Calculated properties

amorphous-SiO2/β-Ga2O3(010) stack, Ga atom (bonded to 4 O at 1.76 to 1.94 Å; at the interface) in a stack
functional: PBEsol ΔSCF on HSE06 geometries
remark: atoms' shifts narrowly missed their lab check; one small model of the interface
ΔBE of Ga 2p (reference: mean line inside β-Ga2O3): 0.66 eV
initial-state part of the Ga 2p shift (relative to the mean line inside the β-Ga2O3): 0.48 eV
final-state (screening) part of the Ga 2p shift (relative to the mean line inside the β-Ga2O3): 0.18 eV